DFT results

r2SCAN run on interstitial H near the interface in model 2 of a-SiO2 on a-InGaZnO4, z = 4.0 Å into a-SiO2 (z = 0 at interface 2), nearest bonded atoms 1 O at q = +1 and 1 Si at q = -1 (remark: one site in one model; one charge is only metastable; its depth differs with its charge; the same calculation in HSE06 missed its lab check) finished: Fermi level above the amorphous InGaZnO4 VBM at which charge states +1 and 0 have equal formation energy = 4.64 eV, Fermi level above the amorphous InGaZnO4 VBM at which charge states +1 and -1 have equal formation energy = 3.16 eV